First-principles data

* a-InGaZnO4 (cooling rate 3 K/ps), 10 non-hydroxyl O atoms (those within 4 Å of the defect) at interstitial H (charge -1; as a hydroxyl; nearest metals Ga at 2.3 Å, Zn at 2.4 Å, Zn at 2.5 Å, Zn at 2.6 Å and In at 2.6 Å): DFT-r2SCAN (remark: not checked against measurements; a learned potential made the glass; it may ionize in a larger cell; metals trap two of the electrons, and in HSE06 such forms are almost never as stable as charge +1; without the cell's charged background, about 0.2 eV higher per unit of positive charge) mean O 1s binding energy shift in the initial-state approximation, relative to the same atoms without the defect 0.14 eV
* m-HfO2, pair made of tungsten at the hafnium position and silicon at the hafnium position, charge -1, spin 1/2, about C1 symmetry, nucleus: O with 1 Si at 1.67 Å and 2 Hf at 2.11 to 2.19 Å, 4.89 Å from the atom with the most spin: DFT-HSE06 (remark: may be spin-contaminated) ¹⁷O principal hyperfine coupling constant (smallest in magnitude) 53.3 MHz, oxygen-17 hyperfine interaction tensor eigenvalue with the middle absolute value 55.0 MHz, ¹⁷O principal hyperfine coupling constant (largest in magnitude) 79.7 MHz, core correction A_1c to the ¹⁷O Fermi-contact hyperfine coupling -5.37 MHz
* Pt_Cu substitutional defect in amorphous Cu50Zr50, mean over sites: DFT-r2SCAN (remark: not checked against measurements; a learned potential made the glass) ΔE_sub, reference: bulk Pt, bulk Cu -1.93 eV
* Al2O3 on GaN(0001), Ga atom (bonded to 1 O at 1.91 Å and 3 N at 1.95 to 1.97 Å; 5.2 Å from the defect's centre; 0.8 Å into the GaN from the interface at the Ga face (0001) of GaN) at a Ga vacancy (charge +3; 6.1 Å into the GaN from the interface at the Ga face (0001) of GaN) in a stack: DFT-HSE06 (remark: one small model of the interface; the glass has partly ordered; atoms move off their sites) ground-state intrinsic atomic orbital charge q_IAO of Ga 0.96 e
* a single Mo adatom at an A step (with a square microfacet) of Mg(0001): transition-state theory on RPBE with r2SCAN+rVV10's prefactor (remark: the same calculation in r2SCAN+rVV10 missed its lab check on barriers; the adatom is metastable, as it's lower once it enters or rearranges the surface; the prefactor is assumed, and may be tenfold off; only a scale, as the barrier is under 3 kT) k_ex,down per path (T = 25 °C) 9.1e+11 s⁻¹, k_ex,down per path (T = 100 °C) 1.1e+12 s⁻¹, k_ex,down per path (T = 250 °C) 1.4e+12 s⁻¹, k_ex,down per path (T = 400 °C) 1.6e+12 s⁻¹
* beta-Si3N4 in P63/m, Rh on Si's site, charge -2, spin 3/2, about Cs symmetry, nucleus: N with 3 Si at 1.71 to 1.74 Å, 4.53 Å from the atom with the most spin: DFT-HSE06 smallest-magnitude principal value of the ¹⁴N hyperfine tensor 1.02 MHz, nitrogen-14 hyperfine interaction tensor eigenvalue with the middle absolute value 1.03 MHz, A(¹⁴N) principal value (largest in magnitude) 1.70 MHz, part of the ¹⁴N hyperfine constant a_iso due to core-electron spin polarization -0.16 MHz
* ferroelectric o-phase (Pca21) Hf0.5Zr0.5O2 (001) layer between two grounded W-terminated WN (0001) contacts, 8 cation planes thick, ordered alloy, NiAs-type WN strained to fit the film, abrupt single-domain model, polarization counted from cubic fluorite: TASK on r2SCAN+rVV10 geometries (remark: not checked against measurements; the electrode is strained by up to 7.2%; sensitive to spin) electric field across the film thickness (negative when opposing the polarisation) 0.9 MV/cm
* gaseous Ti(NH2)CpCl2: ωB97X-D3(BJ) magnitude of the dipole moment 4.64 D
* SiO2 in #92, α-cristobalite structure, in shear on (011) along [100], other stresses relaxed: HSE06 on r2SCAN geometries (remark: past the first instability in r2SCAN; on a coarse k-mesh that may miss the band edges) E_g at the highest stress reached with r2SCAN 5.00 eV
* AlNb3 in #223, suspended (110)-oriented film, 0.64 nm in thickness,, 7 atomic layers, both faces Nb-terminated and cut 0.92 Å above the next Al layer, 300 K, current along [1-10]: RPBE on rescaled r2SCAN geometries (remark: not checked against measurements) ballistic conductance per unit width 3.94 G₀/nm, ballistic electrical conductance divided by cross-section area 0.471 ×10¹⁵ S/m², ballistic conductance per unit area relative to bulk 0.476, conductivity relative to bulk at the same constant relaxation time 0.508
* vapor-phase conversion of SiH(CH3)3 and CF3 into SiH(CH2)(CH3)2 and CHF3 by an abstraction mechanism: ωB97X-D3(BJ) reaction entropy ΔS_r (298 K, 1 bar) 13.4 J/(mol K), ZPE correction to ΔH_rxn -1.7 kJ mol⁻¹
* amorphous InGaZnO_x (In/Ga/Zn molar ratio 10/1/1), O atom (neighbours In at 2.04 Å (which has 5 O), In at 2.07 Å (5 O), In at 2.15 Å (6 O); 2.74 Å from the defect) at an O vacancy holding one H (charge -1; as H on metal; the missing O was bonded to 3 In and 1 Zn; nearest metals In at 2.1 Å, In at 2.1 Å, Zn at 2.2 Å, In at 2.6 Å and Zn at 3.7 Å): LAK ΔSCF on r2SCAN geometries (remark: not checked against measurements; a learned potential made the glass; it may ionize in a larger cell; metals trap two of the electrons, and in HSE06 such forms are almost never as stable as charge +1; without the cell's charged background, about 0.2 eV higher per unit of positive charge) O 1s core-level shift (CLS) from the mean O binding energy in the pristine film -0.27 eV
* gas-phase dissociative electron attachment e⁻ + HfCl4(NCMe) → HfCl3(NCMe)⁻ + Cl, NCMe: acetonitrile: PBE0-D3(BJ)//ωB97X-D3(BJ) (remark: not checked against measurements) thermochemical threshold at 0 K 1.82 eV
* H loss from cyclo[CH2CH2CH2CH2CHCH]* to the surface, giving cyclo[CH2CH2CH2CHCHCH]* + H*, on Si/Ti-terminated Ti5Si3(0001): optB88-vdW//rev-vdW-DF2 (remark: not checked against measurements; the program warned about an electronic state) reaction energy with each species adsorbed separately -0.94 eV
* Si(111), with one OH on each top Si atom, ordered monolayer of the silanetriol C10H7F17O3Si (O-H* + R-Si(OH)3 → O-Si(OH)2R* + H2O, R = 1H,1H,2H,2H-perfluorodecyl): optB88-vdW on rev-vdW-DF2 geometries (remark: this kind of calculation missed its lab check; the silanes aren't cross-linked) SAM packing density with the lowest energy per adsorbate (2.23 vs 2.61 vs 3.13) 3.13 molecules/nm²
* amorphous Ga-Zn oxide (Ga:Zn = 1:1), O atom (bonded to 2 Ga and 1 Zn; 3.72 Å from the defect) at interstitial H (charge +1; as a hydroxyl; nearest metals Ga at 2.4 Å, Zn at 2.6 Å, Ga at 3.2 Å, Zn at 3.4 Å and Zn at 3.6 Å): DFT-r2SCAN (remark: not checked against measurements; a learned potential made the glass; includes a lasting rearrangement of the glass; without the cell's charged background, about 0.2 eV higher per unit of positive charge; with the core hole its sign may differ) initial-state oxygen 1s core-electron binding energy minus its mean value in the film without defects 0.33 eV, O 1s binding energy shift without final-state effects, relative to the same atom in the absence of the defect 0.11 eV